1. Ag1 Cu1 Se4 Si1 Zn1 (I-4): DFT-PBEsol lowest ω_opt(Γ) (< 0 if imaginary) 44.42 1/cm
2. O1 Ti2 Zr1 (Cmmm): r²SCAN+rVV10+SOC mean atomic volume 14.7 Å3/atom
3. Mg1 Pb1 Y1 Zn2 (I-4m2): hybrid DFT (HSE06) electronic density of states near the Fermi level (within about 0.2 eV) 0.190 states/eV per atom
4. HfCuZn6 (P4/mmm): hybrid DFT (HSE06) B_0 97 GPa
5. Be1 Cd1 Se1 Te1 (Pmm2), biaxially strained by +1% in the (100) plane: r²SCAN+D3(BJ) strain energy 1.807 meV atom⁻¹, mean in-plane stress σ_∥ (positive = tensile) 1.142 GPa
6. Ag2 Ca1 Cl6 Sn1 (R3): MACE-MPA-0 (machine-learned potential) elastic modulus C44 5.61 GPa, Voigt-Reuss-Hill Poisson ratio ν_VRH 0.406, polycrystalline longitudinal sound velocity 3.389 km/s, polycrystalline transverse sound velocity 1.347 km/s, Θ_D (elastic) 150.4 K
7. C2 Mg2 Sc1 Sn2 Ti3 (Fmmm): DFT (r2SCAN) theoretical band-gap energy 0.00 eV
8. As4 Cd1 P4 Zn3 (P1): DFT (r2SCAN) ΔH_f -0.16 eV atom⁻¹
9. ordered In0.4Ga0.6N (I-4m2): hybrid DFT (HSE06) (remark: without LO-TO splitting) ω_max(Γ) 686 1/cm
10. Al1 Mg2 Y3 (P4/mmm): DFT-PBEsol theoretical band-gap energy 0.00 eV
11. Ba1 Cd1 Ni2 (R-3m), at the lattice parameters of BaRh2Cd: rMS-RPBEl electronic density of states near the Fermi level (within about 0.2 eV) 0.749 states/eV per atom, ⟨v_F⟩ 4.212 10⁵ m/s
12. C1 Hf1 Nb1 Sb1 (P6_3mc): HISS+SOC mean atomic volume 16.3 Å3/atom